Q: What does r2SCAN+rVV10 + transition-state theory with a kT/h prefactor give for a Ge DB with three Ge back bonds near the nitrided-GeO₂/Ge(001) interface (0.9 Å into the Ge from interface 2, total charge 0, reaction: Ge• + H2 → Ge-H + H) (remark: one path at one site in one model; the released atom ends up bonded, not free; not checked against measurements)?
A: The log10 of the ZPE-corrected forward rate constant in s⁻¹ at 125 °C is -5.7, the log10 of the ZPE-corrected forward rate constant in s⁻¹ at 400 °C is 2.2, the log10 of the backward rate constant in s⁻¹, including ZPE correction, at 125 °C is 5.8 and the log10 of the backward rate constant in s⁻¹, including ZPE correction, at 400 °C is 8.9.

Task: estimate the HISS + transition-state theory with a kT/h prefactor result for a carbon dangling bond back-bonded to three silicon atoms near the interface of SiO₂ with the (11̄00) face of 4H-SiC (0.2 Å into the 4H-SiC from interface 1, total charge 0, reaction: C• + H2 → C-H + H) (remark: one path at one site in one model; the same calculation in HSE06 missed its lab check).
Answer: log10 of the ZPE-corrected forward rate constant in s⁻¹ at 125 °C 6.6, log10 of the ZPE-corrected forward rate constant in s⁻¹ at 400 °C 9.4, log10 of the backward rate constant in s⁻¹, including ZPE correction, at 125 °C 6.3 and log10 of the backward rate constant in s⁻¹, including ZPE correction, at 400 °C 9.2

Q: What does RPBE + transition-state theory with a kT/h prefactor give for oxygen vacancy near the a-SiO₂/a-InGaZnO₄ interface (5.9 Å into the amorphous SiO2 from interface 2, total charge 0, reaction: Si-Si + H2O → Si-OH + H-Si) (remark: one path at one site in one model; not checked against measurements)?
A: The log10 of the ZPE-corrected forward rate constant in s⁻¹ at 125 °C is -10.6, the log10 of the ZPE-corrected forward rate constant in s⁻¹ at 400 °C is -0.7, the log10 of the backward rate constant in s⁻¹, including ZPE correction, at 125 °C is -4.4 and the log10 of the backward rate constant in s⁻¹, including ZPE correction, at 400 °C is 2.9.

Task: estimate the r2SCAN + transition-state theory with a kT/h prefactor result for a Si DB backed by three O atoms near the Si(001)/SiO₂ interface (3.1 Å into the amorphous SiO2 from interface 1, total charge +1, reaction: Si-H + H on an anion → bare Si + H2) (remark: one path at one site in one model; the H2 is bound to the site; the same calculation in HSE06 missed its lab check).
Answer: log10 of the ZPE-corrected forward rate constant in s⁻¹ at 125 °C 1.9, log10 of the ZPE-corrected forward rate constant in s⁻¹ at 400 °C 6.6, log10 of the backward rate constant in s⁻¹, including ZPE correction, at 125 °C 11.0 and log10 of the backward rate constant in s⁻¹, including ZPE correction, at 400 °C 12.0

Task: estimate the RPBE + transition-state theory with a kT/h prefactor result for a silicon dangling bond with back bonds to two silicon atoms and one oxygen atom near the interface of HfO₂/nitrided SiO₂ on (001) silicon (0.4 Å into the Si from interface 1, the upper (001) face of Si against SiO2, total charge 0, reaction: Si• + H2 → Si-H + H) (remark: one path at one site in one model; the released atom ends up bonded, not free; the same calculation in HSE06 missed its lab check).
Answer: log10 of the ZPE-corrected forward rate constant in s⁻¹ at 125 °C 2.7 and log10 of the ZPE-corrected forward rate constant in s⁻¹ at 400 °C 7.1

Task: estimate the r2SCAN+rVV10 + transition-state theory with a kT/h prefactor result for silicon dangling bond with two N neighbors and one O neighbor, near the interface between Si(001) and Si₂N₂O (3.4 Å into the amorphous Si2N2O from interface 2, total charge 0, reaction: Si-H + H′2 → Si-H′ + HH′) (remark: one path at one site in one model; not checked against measurements).
Answer: log10 of the ZPE-corrected forward rate constant in s⁻¹ at 125 °C -16.7, log10 of the ZPE-corrected forward rate constant in s⁻¹ at 400 °C -4.4, log10 of the backward rate constant in s⁻¹, including ZPE correction, at 125 °C -16.8 and log10 of the backward rate constant in s⁻¹, including ZPE correction, at 400 °C -4.4

Task: estimate the r2SCAN + transition-state theory with a kT/h prefactor result for a trivalent silicon defect (neighbors: 2 Ge + 1 O) near the interface of Si-lattice-matched strained Si₀.₇₅Ge₀.₂₅(001) with a HfO₂-on-SiO₂ dielectric (0.4 Å into the Si0.75Ge0.25 from interface 4, the lower (001) face of Si0.75Ge0.25 against SiO2, total charge 0, reaction: Si-H → bare Si + H in a nearby bond) (remark: one path at one site in one model; the bonds that change differ from those named; the same calculation in HSE06 missed its lab check).
Answer: log10 of the ZPE-corrected forward rate constant in s⁻¹ at 125 °C -22.0, log10 of the ZPE-corrected forward rate constant in s⁻¹ at 400 °C -7.5, log10 of the backward rate constant in s⁻¹, including ZPE correction, at 125 °C -1.8 and log10 of the backward rate constant in s⁻¹, including ZPE correction, at 400 °C 4.4

Q: What does HISS + transition-state theory with a kT/h prefactor give for oxygen vacancy near the a-Al₂O₃/a-InGa₃Zn₂O₈ interface (0.8 Å into the amorphous InGa3Zn2O8 from interface 2, total charge +1, reaction: H in the O vacancy → the vacancy + H on a nearby anion) (remark: one path at one site in one model; not checked against measurements)?
A: The log10 of the ZPE-corrected forward rate constant in s⁻¹ at 125 °C is -14.2, the log10 of the ZPE-corrected forward rate constant in s⁻¹ at 400 °C is -2.9, the log10 of the backward rate constant in s⁻¹, including ZPE correction, at 125 °C is 1.6 and the log10 of the backward rate constant in s⁻¹, including ZPE correction, at 400 °C is 6.5.

Task: estimate the r2SCAN + transition-state theory with a kT/h prefactor result for normal O site near the interface of an amorphous Al₂O₃ film on amorphous In₃GaZn₂O₈ (1.4 Å into the amorphous Al2O3 from interface 2, total charge +1, reaction: O-H → H on another O, sought towards the channel's middle) (remark: one path at one site in one model; may include a change elsewhere in the stack; not checked against measurements).
Answer: log10 of the ZPE-corrected forward rate constant in s⁻¹ at 125 °C 4.2, log10 of the ZPE-corrected forward rate constant in s⁻¹ at 400 °C 8.0, log10 of the backward rate constant in s⁻¹, including ZPE correction, at 125 °C -12.4 and log10 of the backward rate constant in s⁻¹, including ZPE correction, at 400 °C -1.8

Q: What does HISS + transition-state theory with a kT/h prefactor give for an O vacancy in the near-interface region of SiO₂ on polar-face GaN (0.7 Å into the amorphous SiO2 from interface 1, the Ga face, (0001), of GaN against SiO2, total charge +2, reaction: H in the O vacancy + H on a nearby anion → the vacancy + H2) (remark: one path at one site in one model; the reactants have a lower arrangement; not checked against measurements)?
A: The log10 of the ZPE-corrected forward rate constant in s⁻¹ at 125 °C is -7.8 and the log10 of the ZPE-corrected forward rate constant in s⁻¹ at 400 °C is 0.9.

Task: estimate the HSE06 + transition-state theory with a kT/h prefactor result for a near-interface oxygen vacancy in the Al₂O₃/Ga-terminated GaAs(001) stack (0.1 Å into the amorphous Al2O3 from interface 1, the upper cation-terminated (001) face of GaAs against Al2O3, total charge 0, reaction: the O vacancy + H2 → 2 H on its cations) (remark: one path at one site in one model; not checked against measurements).
Answer: log10 of the ZPE-corrected forward rate constant in s⁻¹ at 125 °C 9.5, log10 of the ZPE-corrected forward rate constant in s⁻¹ at 400 °C 11.1, log10 of the backward rate constant in s⁻¹, including ZPE correction, at 125 °C -4.8 and log10 of the backward rate constant in s⁻¹, including ZPE correction, at 400 °C 2.7

Task: estimate the HISS + transition-state theory with a kT/h prefactor result for oxygen vacancy near the a-HfO₂/a-InGaZn₄O₇ interface (1.8 Å into the amorphous InGaZn4O7 from interface 1, total charge +2, reaction: H in the O vacancy + H on a nearby anion → the vacancy + H2) (remark: one path at one site in one model; the reactants have a lower arrangement; not checked against measurements).
Answer: log10 of the ZPE-corrected forward rate constant in s⁻¹ at 125 °C -0.6 and log10 of the ZPE-corrected forward rate constant in s⁻¹ at 400 °C 5.2

Q: What does HSE06 + transition-state theory with a kT/h prefactor give for an N-Si2 dangling bond near the polar GaN/Si₃N₄ interfaces (1.8 Å into the amorphous Si3N4 from interface 2, the N face, (000-1), of GaN against Si3N4, total charge 0, reaction: N-H → bare N + H on a nearby anion) (remark: one path at one site in one model; not checked against measurements)?
A: The log10 of the ZPE-corrected forward rate constant in s⁻¹ at 125 °C is -1.3, the log10 of the ZPE-corrected forward rate constant in s⁻¹ at 400 °C is 4.8, the log10 of the backward rate constant in s⁻¹, including ZPE correction, at 125 °C is 0.1 and the log10 of the backward rate constant in s⁻¹, including ZPE correction, at 400 °C is 5.6.

Task: estimate the RPBE + transition-state theory with a kT/h prefactor result for regular network In-O bond near the interface of a-InGaZnO₄ with an a-Al₂O₃ overlayer (3.3 Å into the amorphous InGaZnO4 from interface 2, total charge 0, reaction: In-O + NH3 → In-NH2 + H-O) (remark: one path at one site in one model; not checked against measurements).
Answer: log10 of the ZPE-corrected forward rate constant in s⁻¹ at 125 °C 0.8, log10 of the ZPE-corrected forward rate constant in s⁻¹ at 400 °C 6.0, log10 of the backward rate constant in s⁻¹, including ZPE correction, at 125 °C 6.1 and log10 of the backward rate constant in s⁻¹, including ZPE correction, at 400 °C 9.1

Task: estimate the HSE06 + transition-state theory with a kT/h prefactor result for a regular O atom near the interface of Al2O3 on cation-terminated In0.5Ga0.5As(001) (0.6 Å into the amorphous Al2O3 from interface 2, the lower cation-terminated (001) face of In0.5Ga0.5As against Al2O3, total charge +1, reaction: H in a bond of the channel → H on the interface's O) (remark: one path at one site in one model; the bonds that change differ from those named; not checked against measurements).
Answer: log10 of the ZPE-corrected forward rate constant in s⁻¹ at 125 °C 5.5, log10 of the ZPE-corrected forward rate constant in s⁻¹ at 400 °C 8.8, log10 of the backward rate constant in s⁻¹, including ZPE correction, at 125 °C -1.0 and log10 of the backward rate constant in s⁻¹, including ZPE correction, at 400 °C 4.9

Q: What does HSE06 + transition-state theory with a kT/h prefactor give for a near-interface Si dangling bond backed by three Si, Al₂O₃ on Si(001) (0.9 Å into the Si from interface 1, the upper (001) face of Si against Al2O3, total charge 0, reaction: Si• + NH3 → Si-NH2 + H) (remark: one path at one site in one model; the bonds that change differ from those named; the released atom ends up bonded, not free; not checked against measurements)?
A: The log10 of the ZPE-corrected forward rate constant in s⁻¹ at 125 °C is -8.2 and the log10 of the ZPE-corrected forward rate constant in s⁻¹ at 400 °C is 0.6.

Q: What does HSE06 + transition-state theory with a kT/h prefactor give for an O vacancy near the interface of SiO₂ on Si-strained Si₀.₇₅Ge₀.₂₅(001) (0.1 Å into the amorphous SiO2 from interface 1, total charge 0, reaction: Si-Si + HF → Si-F + H-Si) (remark: one path at one site in one model; not checked against measurements)?
A: The log10 of the ZPE-corrected forward rate constant in s⁻¹ at 125 °C is -7.1, the log10 of the ZPE-corrected forward rate constant in s⁻¹ at 400 °C is 1.3, the log10 of the backward rate constant in s⁻¹, including ZPE correction, at 125 °C is -23.7 and the log10 of the backward rate constant in s⁻¹, including ZPE correction, at 400 °C is -8.5.

Q: What does r2SCAN + transition-state theory with a kT/h prefactor give for an O vacancy near the interface of amorphous HfO2 on amorphous In3GaZn2O8 (0.5 Å into the amorphous In3GaZn2O8 from interface 2, total charge +1, reaction: H in the O vacancy → the vacancy + H on a nearby anion) (remark: one path at one site in one model; may include a change elsewhere in the stack; not checked against measurements)?
A: The log10 of the ZPE-corrected forward rate constant in s⁻¹ at 125 °C is -4.0 and the log10 of the ZPE-corrected forward rate constant in s⁻¹ at 400 °C is 3.1.

Q: What does HSE06 + transition-state theory with a kT/h prefactor give for an O vacancy near the interface of Al2O3 on 4H-SiC(0001) (0.8 Å into the amorphous Al2O3 from interface 1, the Si face, (0001), of 4H-SiC against Al2O3, total charge +1, reaction: H in the O vacancy → the vacancy + H on a nearby anion) (remark: one path at one site in one model; not checked against measurements)?
A: The log10 of the ZPE-corrected forward rate constant in s⁻¹ at 125 °C is -18.8 and the log10 of the ZPE-corrected forward rate constant in s⁻¹ at 400 °C is -5.6.

Q: What does RPBE + transition-state theory with a kT/h prefactor give for silicon dangling bond backed by one germanium, one oxygen and one silicon atom near the interface of HfO₂/SiO₂ on Si₀.₅Ge₀.₅(001) strained to the silicon lattice (0.4 Å into the Si0.5Ge0.5 from interface 4, the lower (001) face of Si0.5Ge0.5 against SiO2, total charge 0, reaction: Si-H → bare Si + H in a nearby bond) (remark: one path at one site in one model; the bonds that change differ from those named; the same calculation in HSE06 missed its lab check)?
A: The log10 of the ZPE-corrected forward rate constant in s⁻¹ at 125 °C is -18.2, the log10 of the ZPE-corrected forward rate constant in s⁻¹ at 400 °C is -5.3, the log10 of the backward rate constant in s⁻¹, including ZPE correction, at 125 °C is 3.2 and the log10 of the backward rate constant in s⁻¹, including ZPE correction, at 400 °C is 7.4.

Q: What does r2SCAN + transition-state theory with a kT/h prefactor give for oxygen vacancy near the a-HfO₂/a-InGaZnO₄ interface (0.7 Å into the amorphous HfO2 from interface 2, total charge +1, reaction: H in the O vacancy → the vacancy + H on a nearby anion) (remark: one path at one site in one model; not checked against measurements)?
A: The log10 of the ZPE-corrected forward rate constant in s⁻¹ at 125 °C is -10.8, the log10 of the ZPE-corrected forward rate constant in s⁻¹ at 400 °C is -0.9, the log10 of the backward rate constant in s⁻¹, including ZPE correction, at 125 °C is 9.5 and the log10 of the backward rate constant in s⁻¹, including ZPE correction, at 400 °C is 11.1.

Task: estimate the HSE06 + transition-state theory with a kT/h prefactor result for a regular Hf-O bond near the interface of amorphous HfO2 on amorphous InGa3Zn2O8 (1.6 Å into the amorphous HfO2 from interface 2, total charge 0, reaction: Hf-O + H2 → Hf-H + H-O) (remark: one path at one site in one model; not checked against measurements).
Answer: log10 of the ZPE-corrected forward rate constant in s⁻¹ at 125 °C 2.6, log10 of the ZPE-corrected forward rate constant in s⁻¹ at 400 °C 7.0, log10 of the backward rate constant in s⁻¹, including ZPE correction, at 125 °C 9.9 and log10 of the backward rate constant in s⁻¹, including ZPE correction, at 400 °C 11.3

Q: What does r2SCAN + transition-state theory with a kT/h prefactor give for an O vacancy near the interface of amorphous Al2O3 on ZnO(11-20) (0.5 Å into the ZnO from interface 1, total charge 0, reaction: the O vacancy + H2 → 2 H on its cations) (remark: one path at one site in one model; the H2 is bound to the site; not checked against measurements)?
A: The log10 of the ZPE-corrected forward rate constant in s⁻¹ at 125 °C is 5.5, the log10 of the ZPE-corrected forward rate constant in s⁻¹ at 400 °C is 8.8, the log10 of the backward rate constant in s⁻¹, including ZPE correction, at 125 °C is -3.9 and the log10 of the backward rate constant in s⁻¹, including ZPE correction, at 400 °C is 3.2.

Task: estimate the RPBE + transition-state theory with a kT/h prefactor result for an N-Si2 dangling bond near the polar Al₀.₂₅Ga₀.₇₅N/Si₃N₄ interfaces (2.7 Å into the amorphous Si3N4 from interface 1, the metal face, (0001), of Al0.25Ga0.75N against Si3N4, total charge 0, reaction: N-H → bare N + H on a nearby anion) (remark: one path at one site in one model; not checked against measurements).
Answer: log10 of the ZPE-corrected forward rate constant in s⁻¹ at 125 °C 3.4 and log10 of the ZPE-corrected forward rate constant in s⁻¹ at 400 °C 7.5

Q: What does HSE06 + transition-state theory with a kT/h prefactor give for three-coordinated Ge defect (2 × Ge, 1 × O neighbors) near the interface of Ge(001) with Al₂O₃ (0.3 Å into the Ge from interface 2, the lower (001) face of Ge against Al2O3, total charge 0, reaction: Ge-H → bare Ge + H in a nearby bond) (remark: one path at one site in one model; not checked against measurements)?
A: The log10 of the ZPE-corrected forward rate constant in s⁻¹ at 125 °C is -10.0, the log10 of the ZPE-corrected forward rate constant in s⁻¹ at 400 °C is -0.4, the log10 of the backward rate constant in s⁻¹, including ZPE correction, at 125 °C is 8.3 and the log10 of the backward rate constant in s⁻¹, including ZPE correction, at 400 °C is 10.4.